Computed values

r²SCAN run on barium antimonate (P-31m, no. 162), -1.2% biaxial strain in the (0001) plane finished: minimum optical phonon frequency ω_min at the Γ point (imaginary modes negative) = 92.27 cm⁻¹
PBE run on WZ indium phosphide, at 1.5 GPa finished: minimum optical phonon frequency ω_min at the Γ point (imaginary modes negative) = 52.41 cm⁻¹
PET-OMat-S (machine-learned potential) run on barium hexaboride (Pm-3m, no. 221), +3% biaxial strain in the (111) plane, other dimensions held finished: minimum optical phonon frequency ω_min at the Γ point (imaginary modes negative) = 147.3 cm⁻¹
PBEsol run on ZrSnGe2O8 (Cmmm, no. 65) finished: minimum optical phonon frequency ω_min at the Γ point (imaginary modes negative) = 86.98 cm⁻¹, orientationally averaged electronic relative permittivity εr,∞ = 4.732, direction-averaged n(0) = 2.175